{"formula": "clean Cu(111) surface versus an a-SiO2 surface with 4.1 OH groups per nm²", "case": "initial uptake of isopropoxodimethylaluminium with no inhibitor, precursor at 10 Pa", "xc": "transition-state theory on optB88-vdW//r²SCAN+rVV10 (no better than guessing on published processes)", "remark": "r2SCAN+rVV10 missed its lab check on sticking probabilities; first steps on ideal surfaces, not a film's selectivity; one patch of a glass that a learned potential made; the reference surface relaxed to a lower form; the slab has a lower form; this approach missed its lab check on selectivity; uptake on Cu(111) may be too high; uptake on SiO2 may be too high", "log10 of the uptake selectivity for Cu(111) over SiO2 (ratio of rates) at 150 °C": -0.1, "log10 of the uptake selectivity for Cu(111) over SiO2 (ratio of rates) at 250 °C": -0.6}